According to PBE, Pb2HfTiO6 [P4/mmm] (remark: doubtful) has an electron effective mass of 0.78 m_0. According to PBE, ordered Ga1.5Al0.5O3 [Cm] (-0.5% biaxial strain in the (100) plane) (remark: doubtful) has an orientationally averaged effective hole mass (harmonic average) of 3.464 m_0. According to PBE, FeCo2NiB2 [Cm] has a cell volume per atom of 8.8 Å^3/atom. According to rev-vdW-DF2, NiPO3 [C2/m] has a cell volume per atom of 10.7 Å^3/atom. According to PET-OMAD-S (machine-learned potential), ZrTi6N7 [R-3m] (at 5 GPa) has a cell volume per atom of 9.5 Å^3/atom. According to PBEsol, LaPdSn [F-43m] (remark: without LO-TO splitting) has a highest-frequency Γ mode without LO–TO splitting of 137 1/cm. At the SevenNet-l3i5 (machine-learned potential) level, SrPbHf2O6 [I-42m] shows a frequency of the lowest Γ-point optical mode (negative values denote imaginary frequencies) of -78.16 1/cm. According to HSE06@PBE, Zn6S2Se3Te [Cm] (-2.4% uniaxial strain along [010]) has a calculated Eg (direct) of 1.896 eV. According to MACE-MPA-0 (machine-learned potential), MnZnTe2 [P-3m1] has a cell volume per atom of 24.5 Å^3/atom. According to PBE, Sc4In3N7 [C2/m] has a B0 of 180 GPa. At the PBEsol level, TaNb3N4 [Pmm2] (+1.5% biaxial strain in the (001) plane) shows a distance from Ta to its farthest first-shell neighbor of 2.234 angstrom and a lattice strain Δd/d0 of the (001) planes of -0.903 %. According to PBEsol, ordered CdSe0.25S0.75 [P-43m] has a frequency of the lowest Γ-point optical mode (negative values denote imaginary frequencies) of 48.81 1/cm and a birefringence n∥ − n⊥ relative to the optic axis of 0.000. At the PBEsol level, ordered AgGa0.5Al0.5O2 [C2/m] (remark: doubtful: the gap is so narrow that the bands may be inverted) shows an orientationally averaged effective hole mass (harmonic average) of 1.152 m_0. According to GFN1-xTB (tight binding), RuNi3Si8 [Cmmm] has a frequency of the lowest Γ-point optical mode (negative values denote imaginary frequencies) of -99.62 1/cm. At the PET-OMat-S (machine-learned potential) level, Zn4SnSe4Te [R3m] shows an E_f of -0.42 eV atom⁻¹. According to PET-MAD-S 1.6 (machine-learned potential), ordered Cs0.5K0.5Cl [Cmcm] has a cell volume per atom of 35.9 Å^3/atom.